First-principles data

The H–La complex (H_i–La_Al) in α-Al2O3 [R-3c] (most stable geometry for each charge state) was studied in DD-r2SCAN (remark: not checked against measurements), where its min eig(P_ij), elastic dipole tensor, q = +1, E_F − E_VBM = 0 (positive for expansion) equals 30.9 eV, its intermediate principal component of the defect elastic dipole in charge state +1, Fermi energy at the valence-band maximum, positive for a defect that expands the host equals 36.9 eV and its largest principal value of the elastic dipole tensor in charge state +1 with the Fermi level at the VBM (positive for lattice expansion) equals 40.5 eV. The Cu–Mg complex (Cu_i–Mg_Si) in alpha-quartz SiO2 [P3221] (most stable geometry for each charge state) was studied in DFT (r2SCAN) (remark: not checked against measurements), where its min eig(P_ij), elastic dipole tensor, q = -1, E_F − E_VBM = 0 (positive for expansion) equals 3.5 eV, its intermediate principal component of the defect elastic dipole in charge state -1, Fermi energy at the valence-band maximum, positive for a defect that expands the host equals 4.1 eV and its largest principal value of the elastic dipole tensor in charge state -1 with the Fermi level at the VBM (positive for lattice expansion) equals 12.2 eV. Interstitial F (F_i) in alpha-BeO (in the lowest-lying minimum on its diffusion path) was studied in DFT (PBEsol) (remark: a rival form or path lies close; not checked against measurements), where its min eig(P_ij), elastic dipole tensor, q = +1, E_F − E_VBM = 0 (positive for expansion) equals 10.3 eV, its intermediate principal component of the defect elastic dipole in charge state +1, Fermi energy at the valence-band maximum, positive for a defect that expands the host equals 14.8 eV and its largest principal value of the elastic dipole tensor in charge state +1 with the Fermi level at the VBM (positive for lattice expansion) equals 26.4 eV. The W–Mg complex (W_Hf–Mg_Hf) in baddeleyite-type HfO2 (most stable geometry for each charge state) was studied in DD-r2SCAN (remark: the supercell may bias an open shell's anisotropy; not checked against measurements), where its min eig(P_ij), elastic dipole tensor, q = -1, E_F − E_VBM = 0 (positive for expansion) equals -10.4 eV, its intermediate principal component of the defect elastic dipole in charge state -1, Fermi energy at the valence-band maximum, positive for a defect that expands the host equals -4.8 eV and its largest principal value of the elastic dipole tensor in charge state -1 with the Fermi level at the VBM (positive for lattice expansion) equals -2.8 eV. The Cr–Zn complex (Cr_i–Zn_Si) in diamond cubic Si (most stable geometry for each charge state) was studied in DD-r2SCAN, where its algebraically smallest eigenvalue of P_ij, the elastic dipole tensor, in the 0 charge state (positive if the crystal expands) equals 1.7 eV, its intermediate principal elastic dipole component, charge 0 (sign convention: positive = expansive) equals 5.4 eV and its elastic dipole tensor, max. principal value (q = 0, > 0 for expansion) equals 8.6 eV. F on C's site next to Mg on Si's site in 4H-SiC [P63mc] (in its lowest form at each charge) was studied in hybrid DFT (HSE06) (remark: not checked against measurements), where its min eig(P_ij), elastic dipole tensor, q = -1, E_F − E_VBM = 0 (positive for expansion) equals 0.3 eV, its intermediate principal component of the defect elastic dipole in charge state -1, Fermi energy at the valence-band maximum, positive for a defect that expands the host equals 10.2 eV and its largest principal value of the elastic dipole tensor in charge state -1 with the Fermi level at the VBM (positive for lattice expansion) equals 33.9 eV. Within DFT (r2SCAN), Cr on Ga's site in zinc-blende GaAs [F-43m] (in its lowest form at each charge) is found to have a min eig(P_ij), elastic dipole tensor, q = -1, E_F − E_VBM = 0 (positive for expansion) of -2.1 eV, an intermediate principal component of the defect elastic dipole in charge state -1, Fermi energy at the valence-band maximum, positive for a defect that expands the host of 2.9 eV and a largest principal value of the elastic dipole tensor in charge state -1 with the Fermi level at the VBM (positive for lattice expansion) of 2.9 eV. Within DD-r2SCAN, Be on Al's site next to C on N's site in wurtzite AlN [P63mc] (in its lowest form at each charge) (remark: the pair may not be bound; not checked against measurements) is found to have a min eig(P_ij), elastic dipole tensor, q = -2, E_F − E_VBM = 0 (positive for expansion) of -11.9 eV, an intermediate principal component of the defect elastic dipole in charge state -2, Fermi energy at the valence-band maximum, positive for a defect that expands the host of 9.9 eV and a largest principal value of the elastic dipole tensor in charge state -2 with the Fermi level at the VBM (positive for lattice expansion) of 10.1 eV.